- MgPd2Cu (space group I4/mmm, No. 139), Cd_Pd center (site 1 of 2), on 1 of 16 sublattice sites: HSE DOS within ~0.4 eV of EF 0.213 states/eV per atom
- HfVS4 (space group P-3m1, No. 164), In_V center, on 1 of 6 sublattice sites: rVV10 substitution energy E_sub 1.60 eV
- Mg2SiO4 (space group P-3m1, No. 164), Ta_Mg center (site 1 of 2), on 1 of 8 sublattice sites: DD-r2SCANH calculated largest eigenvalue gap in the neighborhood of the Fermi level 5.029 eV, calculated energy separation between the highest filled and lowest empty states 3.034 eV, total spin magnetic moment of the cell 3 Bohr magnetons, largest on-site spin moment 2.083 Bohr magnetons [lab value: undoped Mg2SiO4 (forsterite, Pnma): optical gap 7.5 eV (single crystal, onset of absorption, possibly excitonic, band gap may be higher, optical transmission)]
- akimotoite (MgSiO3) (space group R-3), Te substituting for Si, 1 in 8: GGA-PBEsol substitution energy E_sub 7.76 eV